Simulation summary

orthorhombic AlOI in Pca2_1 was studied in r²SCAN+rVV10, where its ρ_calc equals 4.17 g cm⁻³, its energy above the lowest-energy combination of other phases equals 80 meV per atom and its E_coh equals 4.80 eV per atom.

cubic TlHgF3 in Pm-3m was studied in PBE, where its ρ_calc equals 7.84 g cm⁻³, its energy above the lowest-energy combination of other phases equals 27 meV per atom and its E_coh equals 2.67 eV per atom.

Na3AgAu2Bi2 in C2/m was studied in r²SCAN+rVV10, where its ρ_calc equals 8.10 g cm⁻³, its energy above the lowest-energy combination of other phases equals 29 meV per atom, its E_coh equals 2.71 eV per atom and its density of states at the Fermi energy equals 0.02 per eV per atom.

Within r²SCAN, tetragonal ordered SnSb0.5P0.5 in P4/nmm (ISPIN = 1) is found to have a ρ_calc of 6.15 g cm⁻³, an E_coh of 3.04 eV per atom and a density of states at the Fermi energy of 0.441 per eV per atom.

Within r²SCAN, tetragonal AlPS4 in P-42c is found to have a ρ_calc of 2.01 g cm⁻³, an energy above the lowest-energy combination of other phases of -28 meV per atom and an E_coh of 3.83 eV per atom.

CaNi4In in F-43m (no spin) was studied in r²SCAN, where its ρ_calc equals 7.63 g cm⁻³, its E_coh equals 4.02 eV per atom and its density of states at the Fermi energy equals 0.677 per eV per atom.

Within r²SCAN+U, Ba2Fe2O5 in P21/m is found to have a ρ_calc of 4.72 g cm⁻³.

tetragonal K2MoBr5 in P4/mmm was studied in r²SCAN+rVV10, where its ρ_calc equals 3.47 g cm⁻³ and its E_coh equals 3.22 eV per atom.

rhombohedral Ag3BiS3 in R3m was studied in r²SCAN+D4, where its ρ_calc equals 6.96 g cm⁻³ and its energy above the lowest-energy combination of other phases equals 44 meV per atom.

Within r²SCAN, trigonal CaAl2Si2 in P-3m1 is found to have a ρ_calc of 2.37 g cm⁻³, an E_coh of 4.08 eV per atom and a density of states at the Fermi energy of 0.09 per eV per atom.

Within r²SCAN+rVV10, trigonal Rb2AgBiI6 in P-3 is found to have a ρ_calc of 5.00 g cm⁻³, an energy above the lowest-energy combination of other phases of 23 meV per atom and an E_coh of 2.55 eV per atom.

Within LAK, NaBeP in P-6m2 is found to have a ρ_calc of 2.02 g cm⁻³ and an energy above the lowest-energy combination of other phases of 24 meV per atom.

cubic K2HgBr4 in Fd-3m was studied in r²SCAN, where its ρ_calc equals 3.78 g cm⁻³, its energy above the lowest-energy combination of other phases equals 39 meV per atom and its E_coh equals 2.41 eV per atom.

Within r²SCAN, orthorhombic Mn2Se3 in Immm is found to have a ρ_calc of 5.36 g cm⁻³, an energy above the lowest-energy combination of other phases of 58 meV per atom, an E_coh of 3.53 eV per atom and a density of states at the Fermi energy of 0.40 per eV per atom.

tetragonal BeMnCl4 in I-4 was studied in r²SCAN+U+rVV10, where its ρ_calc equals 2.43 g cm⁻³ and its energy above the lowest-energy combination of other phases equals 52 meV per atom.

rhombohedral Ni2TiTcO6 in R-3 was studied in r²SCAN+rVV10, where its ρ_calc equals 5.93 g cm⁻³, its energy above the lowest-energy combination of other phases equals 9 meV per atom and its E_coh equals 5.86 eV per atom.